Calculated properties

Crystal & Space group & Theory & Average distance from the As site to its 3 nearest neighbors [Å] \\
\hline
BaAsBS$_{4}$ & C2/m & r²SCAN & 2.304 \\